Calculations on SnZnSe2 [R-3m, rhombohedral] with PBE yield a mass density of 6.066 g/cm3, a mean nearest-neighbour distance of 2.802 Å, a unit-cell parameter a of 4.042 Å, a unit-cell edge length c of 19.85 Å and a mean distance between the tin site and the 6 closest atoms of 2.996 Å.